Calculated properties

| compound | space group | case | method | remark | result | expt. |
|---|---|---|---|---|---|---|
| Ga2SSe2 | I41md, #109 | - | PET-OMat-S (machine-learned potential) | - | volume 28.8 Å³/atom | - |
| CaF2-type cobalt disilicide | - | under biaxial strain of +1% in the (110) plane | LDA | - | density of states within about 0.2 eV of the Fermi level 0.342 states/eV per atom; mean Fermi velocity 7.477 10⁵ m/s; energy relative to the unstrained cell 2.520 meV/atom; mean in-plane stress, positive in tension 3.148 GPa | - |
| LaPd2Ag3 | P6/mmm, #191 | - | PBEsol | - | resistivity times mean free path, ρλ (in the basal plane) 30.00 10⁻¹⁶ Ω m²; resistivity times mean free path, ρλ (along c) 18.69 10⁻¹⁶ Ω m²; Poisson's ratio (Hill average) 0.328; longitudinal speed of sound in a polycrystal 4.238 km/s; transverse speed of sound in a polycrystal 2.143 km/s; elastic Debye temperature 267.1 K | - |
| ZrCuAl2 | P4/mmm, #123 | - | r2SCAN | - | resistivity times mean free path, ρλ (in the basal plane) 16.96 10⁻¹⁶ Ω m²; resistivity times mean free path, ρλ (along c) 11.03 10⁻¹⁶ Ω m² | - |
| CaYIr2Ga | Imm2 | - | PBEsol | - | bulk modulus 118 GPa | - |
| KAgZn3O4 | Cm, #8 | under biaxial strain of +2.4% in the (010) plane | r2SCAN | without LO-TO splitting | highest zone-center phonon 577 cm-1 | - |
| SiP | Cm | - | r2SCAN+rVV10 | - | lattice constant a 6.087 Å; lattice constant b 3.515 Å; lattice constant c 7.952 Å; density 2.385 g/cm³; mean distance to the nearest neighbour 2.262 Å; mean distance from Si to its 3 nearest neighbours 2.262 Å | SiP (Cmc21): density 2.4 g/cm³ (powder) |
| Li2MgZnAs2 | P-4m2, #115 | - | DD-RSH-CAM | - | theoretical band gap 1.90 eV | - |
| MnCo2Al | Fm-3m | - | HISS | - | theoretical band gap 0.00 eV | - |
| AuIn2AsTe2 | I-4m2, #119 | - | LDA+SOC | - | bulk modulus 56 GPa | - |
| monocalcium aluminate | P21/m, #11 | +1.6% (001) biaxial strain, out-of-plane dimension fixed | r2SCAN | without LO-TO splitting | highest zone-center phonon 711 cm-1 | - |
| Y3PdAl5 | P-62m, #189 | - | PET-MAD-S 1.6 (machine-learned potential) | - | lowest optical phonon at the zone centre (negative if imaginary) 112.5 cm⁻¹ | - |